Nb2N (diniobium nitride) in P-31m, No. 162, Mo hopping between interstitial positions by HSE06 on r2SCAN geometries (remark: not checked against measurements; a lower, disordered structure isn't counted; a hybrid on so coarse a k-mesh is unreliable in a metal) -> Em in the (001) plane 1.26 eV
amorphous TiO2 surface with an OH density of 4.1 nm⁻², reaction O-H* + Hf(NMe2)4 → O-Hf(NMe2)3* + HNMe2 (Hf(NMe2)4 = tetrakis(dimethylamido)hafnium) at a full inhibitor layer of acetylacetone (enol) (bound by Hacac + OH* → C5H7O2* + H2O; 2.0 per nm²), less one molecule per cell,, 1.46 nm² cell by optB88-vdW//r2SCAN+rVV10 (remark: not checked against measurements; one patch of a glass that a learned potential made) -> saddle-point energy relative to the isolated reactants -1.40 eV, activation barrier from the adsorbed state 0.50 eV, transition-state destabilization by the inhibitor (positive if raised), inhibited minus uninhibited surface at their respective best sites 0.77 eV, E(adsorbed products) − E(separated reactants) -2.59 eV, reaction energy to the fully separated products, referenced to the separated reactants -2.56 eV
SiCl4 on the bare In0.5Ga0.5As(110) surface, coverage 0.69 per nm², intact by r2SCAN+rVV10 (remark: the alloy is an ordered stand-in; at best metastable, as a reacted form is lower in r2SCAN+rVV10) -> Bader charge on the adsorbate (net, positive for electron loss) -0.02 e, vacuum level shift ΔE_vac due to adsorption -0.30 eV
atomic I adsorbed on Ni-terminated δ-Ni2Si(100) (axes b < a < c) by rev-vdW-DF2 (remark: this method missed its lab check on binding energies) -> adsorption Gibbs free energy ΔG_ads(T, p) at T = 200 °C and p = 10 Pa, harmonic approximation -2.11 eV, adsorption Gibbs free energy ΔG_ads(T, p) at T = 300 °C and p = 10 Pa, harmonic approximation -1.90 eV, adsorption Gibbs free energy ΔG_ads(T, p) at T = 400 °C and p = 10 Pa, harmonic approximation -1.70 eV
the reaction CuO(dmap)* → CuO* + dmap* on Cu(111), dmap: 1-dimethylamino-2-propoxide by rev-vdW-DF2 (remark: this method puts whole depositions too far uphill) -> surface reaction energy ΔE, each adsorbate in its own cell 0.59 eV
fragmentation of adsorbed C2H5 into CH3 and CH2 adspecies on Si-terminated CoSi2(111) by rev-vdW-DF2 -> length of the breaking C-C bond at the TS 2.09 Å, TS imaginary mode frequency with a frozen slab (absolute value) 469 cm⁻¹, transition-state net Bader charge of the adsorbate -0.68 e, ZPE correction to Ea,fwd -0.08 eV
fluorine-on-oxygen substitutional defect in amorphous indium-gallium-zinc oxide (In:Ga:Zn molar ratio of 2:1:3), at an O site originally bonded to In at 2.10 Å, In at 2.10 Å, Zn at 2.17 Å, In at 2.26 Å, Fermi level at the conduction band minimum, against ½F2 and ½O2 by HISS (remark: a learned potential made the glass; not checked against measurements; one site in one model) -> formation energy of the defect in the +1 charge state -1.05 eV, formation energy of the defect in the -1 charge state 1.08 eV
zinc-blende indium phosphide in F-43m, No. 216, Cu interstitial (Cu_i) by r2SCAN+rVV10 with HSE06 band edges (remark: a lower state may be missing) -> highest stable charge q 1 e, lowest stable charge state 0.00 e
gaseous AlH2(PMe3), name: dihydrido(trimethylphosphine)aluminium by ωB97M-V//ωB97X-D3(BJ) (remark: not checked against measurements) -> first adiabatic ionization energy 5.14 eV
Au substituting for Ta in amorphous Ta50C25N25, mean over sites by DFT (r2SCAN) (remark: not checked against measurements; a learned potential made the glass; some hops don't start from their lowest state; only 2 sites gave a value; sites were chosen for an easy hop of the host's atom) -> Em into a neighbouring V_Ta 0.12 eV
step in which adsorbed CCH2CH2CCCHCHC and adsorbed O react to give adsorbed CCHCH2CCCHCHC and adsorbed OH on Ru(0001) by rev-vdW-DF2 -> transition-state C–H bond length for the bond being broken 1.56 Å, length of the forming H-O bond in the transition state 1.16 Å, TS imaginary mode frequency with a frozen slab (absolute value) 1233 cm⁻¹, transition-state net Bader charge of the adsorbate -2.17 e, ZPE correction to Ea,fwd -0.21 eV
Si-H cleavage reaction between the F⁻ anion and silicon in aqueous media (cluster model: SiH2(SiH3)-H), 3 further explicit waters, etchant at 1 mol/L, associative path by DLPNO-CCSD(T)/CBS//B3LYP-D4 plus ωB97M-V/SMD solvation (remark: this method missed its lab check) -> effective activation Gibbs energy at 25 °C (maximum rise above the lowest preceding minimum, reactants included) 122.9 kJ mol⁻¹, base-10 logarithm of the per-bond Eyring rate in s⁻¹ at 25 °C and an etchant concentration of 1 mol L⁻¹ -8.7
polar Pca2₁ phase of ZrO2 with 6.25 cat.% Gd and compensating vacancies on 1.56% of O sites, (111) film at -2% biaxial strain, one quasi-random Zr30Gd2O63 cell, single domain, axis 1 the long one and 3 along the polarization as counted from fluorite by DFT (r2SCAN) (remark: not checked against measurements; the polar phase is strongly distorted) -> piezoelectric tensor element e33 0.19 C m⁻², piezoelectric tensor element e31 0.47 C m⁻², piezoelectric tensor element e32 -0.72 C m⁻², piezoelectric tensor element e15 0.22 C m⁻², piezoelectric tensor element e24 1.18 C m⁻²
the gas-phase dissociative ionization e⁻ + HMe-amd → CH3NHC(CH3)NCH2 + H⁺ + 2 e⁻, parent molecule: N,N'-dimethylacetamidine by CCSD(T)//ωB97X-D3(BJ) -> 0 K thermochemical threshold energy 17.32 eV
InGaZnO4 in the amorphous state, O atom (neighbours Zn at 2.06 Å (which has 4 O), In at 2.11 Å (5 O), In at 2.15 Å (5 O), In at 2.24 Å (6 O); 2.32 Å from the defect) at an O vacancy (charge +2; the missing O was bonded to 2 In, 1 Ga and 1 Zn; nearest metals In at 2.3 Å, In at 2.3 Å, Zn at 2.5 Å, Ga at 2.9 Å and Ga at 3.2 Å) by LAK ΔSCF on r2SCAN geometries (remark: not checked against measurements; a learned potential made the glass; without the cell's charged background, about 0.2 eV higher per unit of positive charge) -> ΔEB(O 1s) with respect to the pristine-film O average 0.81 eV
anti-ThCr2Si2-type La2BiO2, r2SCAN structure by HSE06 + Boltzmann transport with a constant mean free path (remark: the same calculation in r2SCAN missed its lab check; so anisotropic that a polycrystal's value can lie far from the mean; numerically unsure, as it hardly conducts in one direction) -> single-band carrier concentration at 295 K from the absolute value of the mean RH 1.95 ×10²² cm⁻³
gas-phase reaction Al(N(CH3)2)2(CH3O) → Al(N(CH3)2)(CH3N)(CH3O) + CH3 by RPBE//PBE0-D3(BJ) (remark: not checked against measurements) -> reaction enthalpy at 298 K 309.5 kJ mol⁻¹
isolated neutral Sc–Cs atom pair, lowest electronic state found, the interaction energy over the bare nuclei's repulsion by scalar-relativistic r2SCAN (remark: not checked against measurements) -> screening function χ at an internuclear separation of 2 Å 0.000640, screening function χ at an internuclear separation of 2.2 Å 0.000322, screening function χ at an internuclear separation of 2.4 Å 0.000144, screening function χ at an internuclear separation of 2.6 Å 4.09e-05, screening function χ at an internuclear separation of 2.8 Å -2.52e-05, screening function χ at an internuclear separation of 3 Å -6.97e-05
gaseous RuCl(CO)3, name: tricarbonylchlororuthenium by ωB97M-V//ωB97X-D3(BJ) -> Ru 4d character of the excess-electron orbital in the relaxed anion 76 %, Ru 5s character of the excess-electron orbital in the relaxed anion 9 %, C 2p character of the excess-electron orbital in the relaxed anion 7 %, O 2p character of the excess-electron orbital in the relaxed anion 5 %, r_rms of the extra electron's orbital in the relaxed anion 1.4 Å
Si28B24N54C8H10 model of amorphous SiBCN with 8 at.% hydrogen, reaction Si-C + NH3 → Si-NH2 + H-C of one molecule with one Si-C bond, lowest found in a search over such bonds by r2SCAN+rVV10 (remark: barely checked against measurements; the glass is a bond-switching model; this glass's gap and easiest reactions may be those of defects; probably about 0.2 eV too low, to judge by coupled cluster on molecules; the attacked bond doesn't fully break) -> transition state energy ETS (referenced to the free gas and pristine glass) -0.46 eV
bare TiN(100), tricarbonyl(1,3-cyclohexadiene)ruthenium adsorbed on a full inhibitor layer of butanethiol (bound by BuSH → C4H9S* + ½ H2; 5.6 per nm²), 1.78 nm² cell by r2SCAN+rVV10 (remark: not checked against measurements; its electronic state is in doubt; the reference layer relaxed to a lower form) -> energy of molecular adsorption, with negative values meaning bound -0.42 eV
bcc W(110) / C2/m CuAl(010) junction, listed from the bottom up, matched at 19:2 surface cells, strained by up to 0.4%, each crystal's close-packed rows turned from the last one's by 2° by RPBE (remark: the same calculation in r2SCAN missed its lab check; an idealized interface) -> work of adhesion between lower W and upper CuAl 3.20 J m-2
defect of charge +2 consisting of holes self-trapped as a peroxide in an amorphous oxide of indium, gallium and zinc in the atomic ratio 3:2:1, on atoms within a few Å of an O site at the top of the valence band, originally bonded to Zn at 1.89 Å, Zn at 1.95 Å, In at 2.00 Å by DFT (r2SCAN) (remark: a learned potential made the glass; not checked against measurements, and a related check on crystals missed; one site in one model; the holes would rather be in the valence band) -> (2+/0) transition level below the conduction band 1.47 eV, (2+/0) transition level above the valence band -0.05 eV
BaTl2 in P63/mmc, No. 194, r2SCAN structure by r2SCAN + Boltzmann transport with a constant mean free path (remark: this method missed its lab check; the mean Hall coefficient's sign depends on the scattering that is assumed; the bands' parts of the mean Hall coefficient nearly cancel, so unequal scattering could change even its sign) -> ordinary RH (B ∥ a, B → 0, 295 K) 3.72 ×10⁻¹⁰ m³/C, ordinary weak-field Hall coefficient at 295 K with the field along the c axis (negative for electron-like carriers) 16.7 ×10⁻¹⁰ m³/C, orientation-averaged normal Hall coefficient at 295 K (low field, negative for n-type conduction) 8.05 ×10⁻¹⁰ m³/C
MoOBr3 adsorbed on O-precovered Mo(110) with 8.0 O atoms per nm², 1.12 nm² cell by rev-vdW-DF2 (remark: this method missed its lab check on clean surfaces; the layer rearranges into a higher form than its reference, and a lower one may exist) -> adsorption energy, with more negative values meaning stronger binding -4.18 eV, ΔΔE_ads vs. clean surface (positive = weaker binding) 1.75 eV
aqueous half-reaction [CrOF4(OH)]⁻ + 3 H⁺ + 3 e⁻ ⇌ [CrF4(H2O)2]⁻ by PBE0-D3(BJ)/SMD//B3LYP-D4 with no outer waters (remark: the same calculation in ωB97M-V/SMD missed its lab check; the method's mean absolute error on like measurements is 0.38 V) -> standard reduction potential vs. SHE 2.14 V
SiO2 glass of ordinary density modelled by the bond-switching method, one CO2 molecule, at one cell's bottleneck, in a ring of 7 Si and 7 O atoms, centred 2.42 Å from the nearest atom of the undisturbed glass, closest contact C to O 2.55 Å, at the transition state by r2SCAN+rVV10 (remark: the glass is a bond-switching model) -> total Bader charge of the molecule -0.04 e, max. bond length (molecule) 1.169 Å, largest shift in position of a host atom 0.29 Å, glass strain energy 0.31 eV
clean Rh(111) surface, C atom (bonded to 2 H, C and S) of intact adsorbed EtSH, coverage 1.01 per nm² by PBEsol ΔSCF on r2SCAN+rVV10 geometries (remark: its lab check passed, but had no case like this; at best metastable, as a reacted form is lower) -> C 1s core-level binding energy relative to EF (calibrated against one experimental peak) 284.97 eV
monoclinic (P21/c) ZrO2 with Ga on 12.5% of the cation sites and compensating vacancies on 3.12% of the O sites, clamped to the polar phase's (111) plane at -2% biaxial strain, in its own lowest orientation, one quasi-random Zr28Ga4O62 cell by DFT (r2SCAN) (remark: not checked against measurements; the monoclinic phase is strongly distorted) -> min(apc, bpc, cpc) 5.069 Å, intermediate pseudocubic lattice constant 5.153 Å, longest cell edge in the pseudocubic setting 5.376 Å
gas-phase dissociation AlBr3(NHMe2) → AlBr3 + HNMe2 by B2GP-PLYP-D3(BJ)//ωB97X-D3(BJ) (remark: not checked against measurements) -> BDE at 0 K 1.86 eV
HfZrO4 (HZO) in Pc, No. 7, Si atom occupying a Hf lattice site (Si_Hf), polar orthorhombic phase, Hf and Zr in alternate (001) planes, charge 0, atom: O with 1 Si at 1.62 Å, 1 Hf at 2.28 Å and 1 Zr at 2.30 Å, 1.6 Å from the defect by HSE06 ΔSCF on r2SCAN geometries (remark: such values missed their lab check) -> O 1s core-level shift relative to the same site in the perfect crystal 1.20 eV, O 1s core-level binding energy shift relative to the average over O sites in the perfect crystal 0.96 eV
gas-phase reaction MoF(OH)4 → MoF(OH)3 + OH by ωB97M-V//PBE0-D3(BJ) (remark: not checked against measurements) -> bond dissociation enthalpy, ΔH_298 330.4 kJ mol⁻¹, Gibbs free energy change of the reaction at 298 K and 1 bar 283 kJ mol⁻¹, Gibbs free energy change of the reaction at 500 K and 1 bar 251 kJ mol⁻¹, Gibbs free energy change of the reaction at 700 K and 1 bar 220 kJ mol⁻¹